Computed values

Within r2SCAN + spin-orbit coupling, Co2FeAl (P4/mmm) is found to have an orbital moments (spins along c, Fe) of 0.046 μB, an orbital moments (spins along a, Co) of 0.040 μB and an orbital moments (spins along a, Fe) of 0.048 μB. Within r2SCAN + spin-orbit coupling, Rh₃Fe (Cmmm) is found to have an orbital moments (spins along a, Fe) of 0.068 μB and an orbital moments (spins along c, Fe) of 0.060 μB. CrNi₃Se₄ (P4̄3m) was studied in r2SCAN + spin-orbit coupling, where its orbital moments (spins along c, Cr) equals 0.020 μB, its orbital moments (spins along c, Se) equals 0.004 μB, its orbital moments (spins along a, Cr) equals 0.008 μB and its orbital moments (spins along a, Se) equals 0.004 μB. Within r2SCAN + spin-orbit coupling, Cr2Ni6Ru (C2/m) is found to have an orbital moments (spins along b, Ru) of 0.044 μB and an orbital moments (spins along [0.11 0 1], Ru) of 0.046 μB. Within r2SCAN + spin-orbit coupling, Mn₂CrV₈ (C2/m) is found to have an orbital moments (spins along b, Mn) of 0.008 μB and an orbital moments (spins along [−0.11 0 1], Mn) of 0.009 μB. Al₂Pt₂CoFeTi₂ (P4̄m2) was studied in r2SCAN + spin-orbit coupling, where its orbital moments (spins along c, Fe) equals 0.012 μB, its orbital moments (spins along c, Co) equals 0.031 μB, its orbital moments (spins along a, Fe) equals 0.015 μB and its orbital moments (spins along a, Co) equals 0.035 μB. MnSc₆Sb₂ (P6̄2m) was studied in r2SCAN + spin-orbit coupling, where its orbital moments (spins along c, Mn) equals 0.008 μB and its orbital moments (spins along a, Mn) equals 0.008 μB. Cu₄Mn₃Ge₂ (P6̄2m) was studied in r2SCAN + spin-orbit coupling, where its orbital moments (spins along c, Mn) equals 0.010 μB and its orbital moments (spins along a, Mn) equals 0.012 μB. Within r2SCAN + spin-orbit coupling, Fe2Pd8Ge (C2/m) is found to have an orbital moments (spins along b, Fe) of 0.055 μB and an orbital moments (spins along [0.19 0 1], Fe) of 0.061 μB. Within r2SCAN + spin-orbit coupling, Co2RhIr (P4mm) is found to have an orbital moments (spins along c, Rh) of 0.029 μB, an orbital moments (spins along c, Ir) of 0.061 μB, an orbital moments (spins along a, Rh) of 0.033 μB and an orbital moments (spins along a, Ir) of 0.063 μB. AgPt₉Fe₂ (P4/mmm) was studied in r2SCAN + spin-orbit coupling, where its orbital moments (spins along c, Fe) equals 0.073 μB and its orbital moments (spins along [110], Fe) equals 0.068 μB. Pt₄NiV (Cmmm) was studied in r2SCAN + spin-orbit coupling, where its orbital moments (spins along c, V) equals 0.018 μB, its orbital moments (spins along c, Ni) equals -0.012 μB, its orbital moments (spins along a, V) equals 0.009 μB and its orbital moments (spins along a, Ni) equals -0.012 μB. Within r2SCAN + spin-orbit coupling, V4MnGa (P4/mmm) is found to have an orbital moments (spins along c, Mn) of 0.008 μB and an orbital moments (spins along a, Mn) of 0.008 μB. ZrFeCoP2 (I-4m2) was studied in r2SCAN + spin-orbit coupling, where its orbital moments (spins along c, Fe) equals 0.017 μB, its orbital moments (spins along c, Co) equals 0.013 μB, its orbital moments (spins along a, Fe) equals 0.020 μB and its orbital moments (spins along a, Co) equals 0.008 μB. Within r2SCAN + spin-orbit coupling, VS₂ (vanadium disulfide) (R3̄m) is found to have an orbital moments (spins along c, S) of 0.001 μB and an orbital moments (spins along a, S) of 0.002 μB. FeV₅ (Cmmm) was studied in r2SCAN + spin-orbit coupling, where its orbital moments (spins along a, Fe) equals 0.024 μB and its orbital moments (spins along c, Fe) equals 0.022 μB. Within r2SCAN + spin-orbit coupling, MnNa₂GeF₆ (R3) is found to have an orbital moments (spins along c, Mn) of 0.002 μB and an orbital moments (spins along a, Mn) of 0.002 μB. Ga₂AuRh₄Ni (P4/mmm) was studied in r2SCAN + spin-orbit coupling, where its orbital moments (spins along c, Rh) equals 0.019 μB and its orbital moments (spins along a, Rh) equals 0.024 μB. Within r2SCAN + spin-orbit coupling, CoFe₃ (Cmme) is found to have an orbital moments (spins along c, Co) of 0.075 μB. IrRh₆Fe (P4/mmm) was studied in r2SCAN + spin-orbit coupling, where its orbital moments (spins along c, Fe) equals 0.037 μB and its orbital moments (spins along [110], Fe) equals 0.049 μB. Within r2SCAN + spin-orbit coupling, Fe₈W₃Hf (P3m1) is found to have an orbital moments (spins along c, Hf) of -0.024 μB and an orbital moments (spins along a, Hf) of -0.037 μB. FeSbO₄ (iron antimonate) (Cmmm) was studied in r2SCAN + spin-orbit coupling, where its orbital moments (spins along [1 0.03 0], Fe) equals 0.015 μB and its orbital moments (spins along c, Fe) equals 0.015 μB. Within r2SCAN + spin-orbit coupling, Pd₉V₂Y (P4/mmm) is found to have an orbital moments (spins along c, V) of -0.002 μB and an orbital moments (spins along a, V) of 0.004 μB. BaCoGa (P21/m) was studied in r2SCAN + spin-orbit coupling, where its orbital moments (spins along [0.64 0 1], Ba) equals -0.001 μB, its orbital moments (spins along [0.64 0 1], Co) equals 0.074 μB and its orbital moments (spins along b, Ba) equals -0.006 μB. Within r2SCAN + spin-orbit coupling, In₃Pd₁₂Mo (P4/mmm) is found to have an orbital moments (spins along c, Mo) of 0.000 μB and an orbital moments (spins along a, Mo) of -0.006 μB. Within r2SCAN + spin-orbit coupling, CoMnC (P2₁/c) is found to have an orbital moments (spins along b, Mn) of 0.014 μB, an orbital moments (spins along b, Co) of 0.036 μB, an orbital moments (spins along [1 0 0.29], Mn) of 0.021 μB and an orbital moments (spins along [1 0 0.29], Co) of 0.039 μB. Within r2SCAN + spin-orbit coupling, Rh₆CoFe (P4/mmm) is found to have an orbital moments (spins along c, Fe) of 0.060 μB and an orbital moments (spins along a, Fe) of 0.064 μB. Within r2SCAN + spin-orbit coupling, Ru₂CaO₆ (Pnma) is found to have an orbital moments (spins along c, Ru) of -0.013 μB and an orbital moments (spins along b, Ru) of -0.013 μB. TaRuZnO₆ (P4₂nm) was studied in r2SCAN + spin-orbit coupling, where its orbital moments (spins along c, Ru) equals -0.014 μB and its orbital moments (spins along a, Ru) equals -0.021 μB. Within r2SCAN + spin-orbit coupling, Mn₂CaSb₂ (P3̄m1) is found to have an orbital moments (spins along c, Mn) of 0.011 μB and an orbital moments (spins along a, Mn) of 0.029 μB. CrMo₃B₄ (Imm2) was studied in r2SCAN + spin-orbit coupling, where its orbital moments (spins along [−0.11 1 0], Cr) equals 0.002 μB. Within r2SCAN + spin-orbit coupling, Pd₆CrMo (P4/mmm) is found to have an orbital moments (spins along c, Mo) of 0.003 μB, an orbital moments (spins along c, Cr) of 0.003 μB, an orbital moments (spins along a, Mo) of -0.007 μB and an orbital moments (spins along a, Cr) of 0.006 μB.